Calculated properties

DFT (r2SCAN) run on RuIrGa₂ (space group P4/mmm, #123), Mössbauer hyperfine parameters of 193Ir finished: quadrupole splitting (Ir) = 1.55 mm/s, field gradient Vzz (Ir) = 10.1 ×10²¹ V/m², field gradient's asymmetry (Ir) = 0.00